Simulation summary

We ran DFT-HSE06 on interstitial O near the interface of SiO2 on the polar faces of GaN (0.1 Å into the GaN from interface 1, the Ga face, (0001), of GaN against SiO2, bonded to 2 Si at charge 0, bonded to 2 Ga at charge -2) (remark: one site in one model; the defect moves or rebonds away from this site; this method missed its lab check) and found that its thermodynamic charge-state transition energy (0/-1) from the valence band top of GaN is 2.06 eV, its trap level (0/-1) below E$_{C}$ of GaN is 1.15 eV, its defect level (0/-1) above E$_{V}$ of a-SiO$_{2}$ is 3.11 eV and its energy from the 0/-1 transition level up to the amorphous SiO$_{2}$ CBM is 4.36 eV.
When an N vacancy near the interface of Al2SiO5 on GaN(0001) (1.5 Å into the GaN from interface 1, the Ga face, (0001), of GaN against Al2SiO5) is calculated with HISS (remark: one site in one model; the defect moves or rebonds away from this site; includes a wider rearrangement of the stack; the same calculation in HSE06 missed its lab check), the thermodynamic charge-state transition energy (+3/+1) from the valence band top of GaN is 2.86 eV.
We ran HISS on interstitial H near the interface of Si3N4 on the polar faces of GaN (4.9 Å into the GaN from interface 2, the N face, (000-1), of GaN against Si3N4, bonded to 1 N at charge +1, bonded to 3 Ga at charge -1) (remark: one site in one model; one charge is only metastable; the same calculation in HSE06 missed its lab check) and found that its thermodynamic charge-state transition energy (+1/0) from the valence band top of GaN is 5.06 eV.
We ran DFT-HSE06 on HfO$_{2}$/GaN(0001) interface with a nearby oxygen vacancy (HfO$_{2}$/GaN interface #2 (N-polar, (000-1)), 1.9 Å on the amorphous HfO$_{2}$ side, bonded to 2 Hf) (remark: one site in one model; one charge is only metastable; the glass itself may hold the carrier; this method missed its lab check) and found that its thermodynamic charge-state transition energy (-1/-2) from the valence band top of GaN is 3.85 eV, its trap level (-1/-2) below E$_{C}$ of GaN is -0.64 eV, its defect level (-1/-2) above E$_{V}$ of a-HfO$_{2}$ is 4.63 eV and its energy from the -1/-2 transition level up to the amorphous HfO$_{2}$ CBM is 0.93 eV.
We ran DFT-r2SCAN on Al$_{2}$O$_{3}$/GaN(0001) interface with a nearby nitrogen vacancy (interface 1 (Al$_{2}$O$_{3}$ on Ga-polar GaN(0001)), 1.5 Å into the GaN) (remark: one site in one model; the defect moves or rebonds away from this site; includes a wider rearrangement of the stack; the same calculation in HSE06 missed its lab check) and found that its thermodynamic charge-state transition energy (+3/+1) from the valence band top of GaN is 1.09 eV.